Within r2SCAN+rVV10, the etch step (*Si)2(*SiH)GeF + HF(g) → (*Si)2GeF2 + *SiH2 (HF breaking the Ge-Si dimer bond) on Si0.5Ge0.5(100)-(2×1) surface, each dimer atom capped by one H (initial first coordination shell of one Ge: F at 1.76 Å and Si at 2.40, 2.41, 2.45 Å, in-plane cell area 1.22 nm²) (remark: one random arrangement of the alloy) is found to have a new Ge–F bond length in the product of 1.74 Å and a new Si–H bond length in the product of 1.48 Å.
A Ga atom (bonded to 4 O; 3.45 Å from the defect) at an O vacancy holding one H (charge -1; as H on metal; the missing O was bonded to 2 In and 1 Zn; nearest metals In at 1.7 Å, In at 2.1 Å, Zn at 2.1 Å, In at 3.4 Å and In at 3.5 Å) in amorphous oxide with a metal composition of In:Ga:Zn = 4:2:3 was studied in r²SCAN (remark: not checked against measurements; a learned potential made the glass; metals trap two of the electrons, and in HSE06 such forms are almost never as stable as charge +1; without the cell's charged background, about 0.2 eV higher per unit of positive charge; with the core hole its sign may differ), where its initial-state Ga 1s core-level shift (CLS) from the mean Ga binding energy in the defect-free film equals -0.46 eV and its defect-induced initial-state shift in the Ga 1s binding energy of the same atom equals 0.16 eV.
Within harmonic transition-state theory on rev-vdW-DF2, the reaction Si3H8* + Cl* → SiH3SiH2SiH2* + HCl* on Si-terminated ZrSi2(021) (axes c < a < b) (remark: this method missed its lab check on barriers; a pose with a barely broken bond is lower; a lower minimum lies just before the saddle; probably too high; only an estimate, as no saddle converged; further bonds break past the saddle) is found to have a log10 k_fwd (s⁻¹ per site, unit coverages) at 200 °C of 5.8, a log10 k_fwd (s⁻¹ per site, unit coverages) at 300 °C of 7.3 and a log10 k_fwd (s⁻¹ per site, unit coverages) at 400 °C of 8.3.
Within harmonic transition-state theory on optB88-vdW//rev-vdW-DF2, the reaction cyclo[CH(SiCl)CHCHCHCH]* → cyclo[CH(Si)CHCHCHCH]* + Cl* on Si-terminated IrSi(011) (axes b < a < c) (remark: the same calculation in rev-vdW-DF2 missed its lab check on barriers; the saddle is mainly another motion than the bond's breaking) is found to have a log10 of the rate constant of the forward reaction in s⁻¹ at 200 °C of 6.4, a log10 of the rate constant of the forward reaction in s⁻¹ at 300 °C of 7.6, a log10 of the rate constant of the forward reaction in s⁻¹ at 400 °C of 8.5 and a log10 of the reverse rate coefficient in s⁻¹ per surface site at 300 °C, for unit coverages of the reacting species of 6.6.
Within DD-PBE0 on HSE06 geometries, an O-site vacancy in ordered Hf0.5Zr0.5O2 in Pc (polar orthorhombic phase, Hf and Zr in alternate (001) planes, charge +1, spin 1/2, on the O site with 1 Hf and 2 Zr at a mean 2.11 Å, about C1 symmetry, nucleus: O with 2 Zr at 2.11 to 2.36 Å and 2 Hf at 2.18 to 2.19 Å, 4.5 Å from the atom with the most spin) is found to have an isotropic part of the ¹⁷O hyperfine tensor of -10.1 MHz, an anisotropic ¹⁷O hyperfine coupling constant b (A∥ = a + 2b) of -3.86 MHz, a ¹⁷O nuclear quadrupole coupling e²Qq/h of -0.87 MHz and a N↑ − N↓ in the atom's Voronoi cell of 0.061 electrons.
Within LAK on r2SCAN geometries, an O atom (bonded to 4 Ga; 3.47 Å from the defect) at an O vacancy holding two H (charge +2; as one H on metal and a hydroxyl; the missing O was bonded to 3 Ga; nearest metals Ga at 1.8 Å, Ga at 2.4 Å, Ga at 2.8 Å, Ga at 2.9 Å and Ga at 3.1 Å) in amorphous In-Ga-Zn oxide (In:Ga:Zn = 1:4:1) (remark: such values missed their lab check; a learned potential made the glass) is found to have a ¹⁷O quadrupole coupling C_Q (eQV_zz/h) of 3.06 MHz.
HF/H3PO4-induced Si–O scission in Si(OH)2F-OSi(OH)3 (a cluster mimicking SiO2) in aqueous medium (associative reaction path, 1 M etchant as a preformed complex, 3 added explicit waters) was studied in ωB97M-V/C-PCM//B3LYP-D4 (remark: this method missed its lab check), where its largest free energy barrier at 25 °C measured from the reactants or any preceding minimum equals 55.1 kJ/mol and its log10 k (Eyring, per bond, k in s⁻¹, 25 °C, 1 M preassociated etchant) equals 3.1.
Within r2SCAN+rVV10, a gain peak (mostly the Si-O stretch of O bonded to Al and Si) in the infrared difference spectrum (after less before, reacting groups only, field normal to the surface, 20 cm-1 line width) of the step O-H* + SiMe3(NMe2) → O-SiMe3* + HNMe2 on a-Al2O3 (7.2 OH/nm²) (1.1 nm² supercell) (remark: such values missed their lab check in r2SCAN+rVV10; one small patch, and a learned potential made the glass; the product may have lower forms) is found to have a harmonic vibrational frequency of 1099 cm^-1.
An O atom (bonded to 1 In and 3 Zn at 1.88 to 2.22 Å) in amorphous In-Zn-O with In:Zn = 1:3 (defect-free quenched configuration #1) was studied in r²SCAN (remark: such values missed their lab check; a learned potential made the glass), where its ¹⁷O quadrupole coupling C_Q (eQV_zz/h) equals 2.88 MHz and its EFG asymmetry parameter η equals 0.35.
Within transition-state theory on rev-vdW-DF2//r2SCAN+rVV10, the reaction [CH3S]* + HfCp(NMe2)3 → NMe2* + [CH3S]Hf(C5H5)(NMe2)2 (HfCp(NMe2)3 = (cyclopentadienyl)tris(dimethylamido)hafnium) at a full inhibitor layer of methanethiol (bound by MeSH → CH3S* + ½ H2; 6.3 per nm²), less one molecule per cell, on bare Ru(0001) (1.57 nm² cell, gas at 10 Pa) (remark: not checked against measurements; an unconfirmed saddle; the separated products may be too high; with estimated vibrations) is found to have a log10(r_net / s⁻¹) per site at 150 °C, competing reactions neglected of -27.0, a log10(r_net / s⁻¹) per site at 250 °C, competing reactions neglected of -23.1 and a log10(r_net / s⁻¹) per site at 350 °C, competing reactions neglected of -20.5.
Within r2SCAN on r2SCAN+rVV10 geometries, a Cl atom (in Cl3Hf; bonded to Hf, and to La of the surface; accepting 2 H bonds from O; one of 2 alike) of the adsorbed product of the step O-H* + HfCl4 → O-HfCl3* + HCl on hydroxylated hexagonal La2O3(0001) (10.0 OH/nm²) (coverage = 0.83/nm2) (remark: one of several forms of this termination; the surface is metastable, as it has a lower form; the product may have lower forms; a little less sure, as it converged slowly) is found to have a final-state Bader charge of Cl, including the core-hole charge of 0.03 e and a Bader electron gain ΔN of the adsorbate in response to core ionization (overestimates the transferred charge) of 0.20.
gaseous SbO2⁺ (triplet, cation of: antimony dioxide) was studied in ωB97X-D3(BJ) (remark: a ground state's spin is unsure), where its zero-point energy equals 0.097 eV.
the gas-phase reaction [WOCl4]2 → 2 WOCl4 was studied in a collision-limit estimate on r2SCAN-D4//PBE0-D3(BJ) (remark: not checked against measurements; at the collision or kT/h limit), where its log10 of an upper bound on the high-pressure rate constant in s⁻¹ at 200 °C equals 13.0.
Within r2SCAN-D4/SMD//B3LYP-D4 with 12 explicit outer waters, the formation of [Co(C3H6NO2)(H2O)4]⁺ from [Co(H2O)6]²⁺ and C3H6NO2⁻ with release of 2 H2O in aqueous solution (ligand, in any protonation state: L-alaninate) (remark: the same calculation in ωB97M-V/SMD missed its lab check; the method's mean absolute error on like measurements is 1.9 log units) is found to have a log10 of the association constant at 25 °C of 7.9.
Mg in an interstitial position in wurtzite gallium nitride in P63mc (using elemental reference phases for the atomic chemical potentials) was studied in HSE06 (remark: a lower state may be missing; not checked against measurements), where its defect formation energy at mid-gap equals 2.41 eV, its thermodynamically stable charge state at EF = E_VBM + Eg/2 equals 2 e and its formation energy E_f of the defect with charge +2 for a Fermi level at the top of the valence band equals -0.80 eV.
Within DD-RSH-CAM, Ga on As's site in As2Se3 in C2/m (on the 4i site with 6 Se neighbours at a mean 2.68 Å) is found to have a Ga–Se nearest-neighbour bond length for charge 0 of 2.53 Å and a Ga displacement from the ideal lattice site, charge state 0 of 0.05 Å.
the second transition state in the aqueous cleavage of the Si-N bond of Si(NH2)3-NHSiF3 (a cluster model of silicon nitride) by HF with H3O⁺ (3 further explicit waters, etchant at 1 mol/L, its parts already together, associative path; at this point: 2 H transfers) was studied in B3LYP-D4/C-PCM, where its silicon–nitrogen separation along the bond to the leaving group equals 1.739 Å and its magnitude of the imaginary wavenumber equals 406 cm^-1.
Within transition-state theory on r2SCAN+rVV10, the reaction O-H* + SiH2(NEt2)2 → O-SiH(NEt2)2* + H2 (first ligand exchange) on OH-terminated amorphous SiO2 (4.1 OH nm⁻²) (1.45 nm² surface cell) (remark: this method missed its lab check on barriers; one patch of a glass that a learned potential made) is found to have a log_10 k(100 °C) for barrier crossing by the adsorbed reactant (k in s⁻¹) of -5.3, a log_10 k(200 °C) for barrier crossing by the adsorbed reactant (k in s⁻¹) of -1.6, a log_10 k(300 °C) for barrier crossing by the adsorbed reactant (k in s⁻¹) of 0.8 and a log_10 k(400 °C) for barrier crossing by the adsorbed reactant (k in s⁻¹) of 2.5.
A Zn-for-Al substitution in alpha-aluminum fluoride was studied in DD-RSH-CAM (remark: a lower state may be missing; the host's gap may be too wide; this method missed its lab check), where its ε(+1/0) − Ev equals 3.56 eV, its Ec − ε(+1/0) equals 11.95 eV, its ε(0/-1) − Ev equals 4.40 eV and its Ec − ε(0/-1) equals 11.12 eV.
Si(CH3)2 on the Al-terminated (001) surface of θ-phase CuAl2 was studied in rev-vdW-DF2 (remark: this method missed its lab check), where its formation energy referenced to gas-phase CH4, SiH4 and H2 equals 0.03 eV.
a-In-Ga-Zn-O (In:Ga:Zn = 1:1:4) containing an O_i defect (at a site where it rests at charge 0 as a peroxide ion, with O bonded to Zn at 1.94 Å, Zn at 2.02 Å, Zn at 2.26 Å, and O bonded to In at 2.11 Å, In at 2.19 Å) was studied in HISS (remark: a learned potential made the glass; not checked against measurements, and a related check on crystals missed; one site in one model), where its Ec − ε(0/-2) equals 1.07 eV and its ε(0/-2) − Ev equals 2.17 eV.
gaseous GaMe2(OH2)⁻ (in loosely held pieces, anion of: aquadimethylgallium) was studied in ωB97M-V//ωB97X-D3(BJ), where its multiplicity of the most stable spin state equals 1.
Within HSE06-D3(BJ)//r2SCAN+rVV10 with a ωB97M-V cluster correction, the reaction SiH3(g) + Cl* → SiH3Cl(g) (abstraction by a radical) at a surface Si atom that is rebonded to a step on Cl/Si(001)-(2×1) with rebonded SB-type steps (surface cell area 4.73 nm²) (remark: not checked against measurements) is found to have a reaction energy from separated reactants to separated products of -0.55 eV, a reaction energy excluding product desorption (separated reactants to adsorbed products) of -1.00 eV and a desorption energy E_des (gaseous product) of 0.45 eV.
the reaction SiF(CH3)2* → Si(CH3)2* + F* on Mo(110) was studied in harmonic transition-state theory on RPBE//rev-vdW-DF2, where its log10 of the rate constant of the forward reaction in s⁻¹ at 200 °C equals 7.2, its log10 of the rate constant of the forward reaction in s⁻¹ at 300 °C equals 8.3, its log10 of the rate constant of the forward reaction in s⁻¹ at 400 °C equals 9.0 and its log10 of the reverse rate coefficient in s⁻¹ per surface site at 300 °C, for unit coverages of the reacting species equals 8.7.